Computed values

When the loss of Cl⁻ from TiFCl on gas-phase electron attachment to leave neutral TiF is calculated with ωB97M-V//ωB97X-D3(BJ) (remark: not checked against measurements), the thermochemical threshold energy at 0 K is 1.38 eV.
We ran B2GP-PLYP-D3(BJ)//ωB97X-D3(BJ) on the gas-phase dissociative electron attachment e⁻ + GeMe2I2 → GeMeI2⁻ + CH3 (remark: not checked against measurements) and found that its thermochemical threshold energy at 0 K is 0.14 eV.
When the reaction GeH<sub>2</sub>(OH)(g) + e⁻ → GeH(OH)⁻(g) + H(g) is calculated with CCSD(T)//ωB97X-D3(BJ) (remark: not checked against measurements), the thermochemical threshold energy at 0 K is 1.24 eV.
We ran B2GP-PLYP-D3(BJ)//ωB97X-D3(BJ) on the gas-phase dissociative electron attachment e⁻ + SeH(SMe) → Se(SMe)⁻ + H (remark: not checked against measurements) and found that its thermochemical threshold energy at 0 K is 0.89 eV.